Simulation summary

LAK on r2SCAN geometries run on melt-quenched amorphous InGaZnO₄ (quench rate 3 K/ps), O atom (bonded to 1 In, 1 Ga and 1 Zn; 3.31 Å from the defect) at an O vacancy with one H 2.1 Å away (charge -1; as H on metal; the missing O was bonded to 2 In, 1 Ga and 1 Zn; the metals nearest to the vacant site are In at 1.3 Å, In at 2.1 Å, Ga at 2.3 Å, Zn at 2.7 Å and Ga at 3.4 Å) (remark: such values missed their lab check; a learned potential made the glass; metals trap two of the electrons, and in HSE06 such forms are almost never as stable as charge +1) finished: ¹⁷O C_Q = 4.02 MHz
r²SCAN run on amorphous oxide of In and Zn in the atomic ratio 1:1, O atom (bonded to 2 In and 1 Zn; 3.00 Å from the defect) at an O vacancy holding one H (charge +1; as H on metal; the missing O was bonded to 1 In and 3 Zn; nearest metals In at 1.8 Å, Zn at 2.1 Å, Zn at 2.3 Å, Zn at 3.1 Å and Zn at 3.3 Å) (remark: such values missed their lab check; a learned potential made the glass; includes a lasting rearrangement of the glass) finished: ¹⁷O C_Q = 5.19 MHz, quadrupolar asymmetry parameter ηQ = 0.30
r²SCAN run on amorphous oxide of Ga and Zn in the atomic ratio 5:1, O atom (bonded to 3 Ga and 1 Zn; 2.43 Å from the defect) at an O vacancy (charge +2; the missing O was bonded to 3 Ga; nearest metals Ga at 2.6 Å, Ga at 2.7 Å, Ga at 2.8 Å, Ga at 3.0 Å and Ga at 3.4 Å) (remark: such values missed their lab check; a learned potential made the glass; the sign means little, as η is near 1) finished: ¹⁷O C_Q = 4.72 MHz, quadrupolar asymmetry parameter ηQ = 0.96
LAK on r2SCAN geometries run on amorphous 1:3:6 indium-gallium-zinc oxide, O atom (bonded to 5 Zn; to 4 Zn without the defect; 3.09 Å from the defect) at an O vacancy with one H 2.5 Å away (charge -1; as H on metal; the missing O was bonded to 1 Ga and 2 Zn; the metals nearest to the vacant site are Zn at 1.3 Å, Ga at 1.7 Å, Ga at 2.8 Å, Zn at 2.9 Å and Zn at 3.4 Å) (remark: such values missed their lab check; a learned potential made the glass; metals trap two of the electrons, and in HSE06 such forms are almost never as stable as charge +1) finished: ¹⁷O C_Q = -1.15 MHz